We ran r²SCAN on PdAu$_{8}$ (I4/mmm) and found that its density of states at the Fermi energy including spin-orbit interaction is 0.29 per eV per atom.
We ran r²SCAN on Ir$_{2}$Cu$_{3}$ (R-3m) and found that its density of states at the Fermi energy including spin-orbit interaction is 0.77 per eV per atom and its cohesive energy with SOC is 4.84 eV atom⁻¹.
When Au4In3Sn2Sb (P3m1) is calculated with r²SCAN, the density of states at the Fermi energy including spin-orbit interaction is 0.35 per eV per atom.
We ran r²SCAN on Zr5AlPb3 (P63/mcm) and found that its density of states at the Fermi energy including spin-orbit interaction is 0.63 per eV per atom.
We ran r²SCAN on TiFePt6 (P4/mmm) and found that its density of states at the Fermi energy including spin-orbit interaction is 0.49 per eV per atom and its cohesive energy with SOC is 5.63 eV atom⁻¹.
We ran r²SCAN on HfZr$_{2}$TaN$_{4}$ (P2/m) and found that its density of states at the Fermi energy including spin-orbit interaction is 0.34 per eV per atom and its cohesive energy with SOC is 7.18 eV atom⁻¹.
When Rh3IrPt4 (C2/m) is calculated with r²SCAN, the density of states at the Fermi energy including spin-orbit interaction is 1.38 per eV per atom and the cohesive energy with SOC is 5.33 eV atom⁻¹.
We ran r2SCAN+rVV10 on Rb$_{3}$Ce$_{2}$ThS$_{6}$ (C2/m) and found that its density of states at the Fermi energy including spin-orbit interaction is 0.56 per eV per atom.
When NiPt$_{4}$Cu (P4/mmm) is calculated with r²SCAN, the density of states at the Fermi energy including spin-orbit interaction is 0.75 per eV per atom and the cohesive energy with SOC is 4.95 eV atom⁻¹.
We ran r²SCAN on KWTeO$_{6}$ (P-31c) and found that its density of states at the Fermi energy including spin-orbit interaction is 0.18 per eV per atom.
We ran r²SCAN on Y$_{2}$AlSn (Amm2) and found that its density of states at the Fermi energy including spin-orbit interaction is 0.64 per eV per atom.
We ran r²SCAN on Ca$_{2}$Pt$_{3}$Al$_{5}$ (Cmc2$_{1}$) and found that its density of states at the Fermi energy including spin-orbit interaction is 0.44 per eV per atom and its cohesive energy with SOC is 4.67 eV atom⁻¹.
When Sr2Au3Ga4Si2 (Cmmm) is calculated with r²SCAN, the density of states at the Fermi energy including spin-orbit interaction is 0.33 per eV per atom.
When ScPtGa (Pnma) is calculated with r²SCAN, the density of states at the Fermi energy including spin-orbit interaction is 0.42 per eV per atom.
When CrTe$_{2}$F (R-3m) is calculated with r2SCAN+rVV10, the density of states at the Fermi energy including spin-orbit interaction is 0.40 per eV per atom.
When Hf$_{4}$InC$_{2}$S (P-6m2) is calculated with r²SCAN, the density of states at the Fermi energy including spin-orbit interaction is 0.18 per eV per atom.
When Pd$_{15}$PtCu$_{4}$ (P4/mmm) is calculated with r²SCAN, the density of states at the Fermi energy including spin-orbit interaction is 1.23 per eV per atom.
When TiIrPtZn (F-43m) is calculated with r²SCAN, the density of states at the Fermi energy including spin-orbit interaction is 0.73 per eV per atom and the cohesive energy with SOC is 5.15 eV atom⁻¹.
When BaRh$_{2}$BiSb (P2$_{1}$/m) is calculated with r²SCAN, the density of states at the Fermi energy including spin-orbit interaction is 0.60 per eV per atom.
We ran r²SCAN on CaAgSn (P-6m2) and found that its density of states at the Fermi energy including spin-orbit interaction is 0.21 per eV per atom.
When Hf$_{2}$Cr$_{3}$Al (R-3m) is calculated with r²SCAN, the density of states at the Fermi energy including spin-orbit interaction is 0.81 per eV per atom and the cohesive energy with SOC is 4.41 eV atom⁻¹.
We ran r²SCAN on BaAg$_{3}$Sn (I4mm) and found that its density of states at the Fermi energy including spin-orbit interaction is 0.36 per eV per atom.
We ran r²SCAN on FeIr$_{5}$ (Cmmm) and found that its density of states at the Fermi energy including spin-orbit interaction is 0.79 per eV per atom and its cohesive energy with SOC is 6.16 eV atom⁻¹.
When Hf$_{6}$AlN (R-3) is calculated with r²SCAN, the density of states at the Fermi energy including spin-orbit interaction is 0.78 per eV per atom and the cohesive energy with SOC is 6.13 eV atom⁻¹.
We ran r²SCAN on Mg$_{4}$IrPdGe$_{2}$ (P-6m2) and found that its density of states at the Fermi energy including spin-orbit interaction is 0.17 per eV per atom.
We ran r²SCAN on Ta$_{4}$BP (P4/mcc) and found that its density of states at the Fermi energy including spin-orbit interaction is 0.30 per eV per atom and its cohesive energy with SOC is 7.30 eV atom⁻¹.
We ran r²SCAN on AcAu$_{2}$In$_{2}$ (I4/mmm) and found that its density of states at the Fermi energy including spin-orbit interaction is 0.46 per eV per atom.
We ran r2SCAN+rVV10 on Pu$_{3}$Cl$_{7}$F (Cm) and found that its density of states at the Fermi energy including spin-orbit interaction is 0.70 per eV per atom.
When TaNi$_{5}$Al$_{4}$ (P4/mmm) is calculated with r²SCAN, the density of states at the Fermi energy including spin-orbit interaction is 0.54 per eV per atom and the cohesive energy with SOC is 5.05 eV atom⁻¹.
We ran r²SCAN on Ta$_{3}$O$_{8}$ (Pmma) and found that its density of states at the Fermi energy including spin-orbit interaction is 0.24 per eV per atom and its cohesive energy with SOC is 6.97 eV atom⁻¹.
When Ba$_{3}$In$_{9}$Sn$_{2}$ (Immm) is calculated with r²SCAN, the density of states at the Fermi energy including spin-orbit interaction is 0.42 per eV per atom.
We ran r2SCAN+rVV10 on NaPu5Cl12 (#12) and found that its density of states at the Fermi energy including spin-orbit interaction is 0.62 per eV per atom.